First-principles data

| crystal | system | functional | remark | result |
|---|---|---|---|---|
| bare Cu(110) | Si atom (in C3H9Si; bonded to 3 C, and to 2 Cu of the surface) of the adsorbed product of the step SiMe3(NMe2) → SiMe3* + NMe2*, coverage 0.93 per nm² | r2SCAN+rVV10 | the product may have lower forms | d(Si–C) 1.89 Å; length of the shortest bond from silicon to surface copper 2.37 Å; longest adsorbate–surface Si–Cu bond 2.51 Å; vertical position with respect to the top non-H surface atom prior to adsorption 2.1 Å |
| hydroxylated β-Ga2O3(010) (5.8 terminal OH/nm², 5.8 bridging OH/nm²) | Si atom (in C3H9Si; bonded to 3 C, and to O of the surface) of reacted SiMe3Cl (split into C3H9Si (on O) and Cl (on Ga)), areal coverage of 0.73 per square nanometer | r2SCAN+rVV10 | other products may be lower | d(Si–C) 1.85 Å; length of the Si-O bond to the substrate 1.72 Å; vertical position with respect to the top non-H surface atom prior to adsorption 1.4 Å |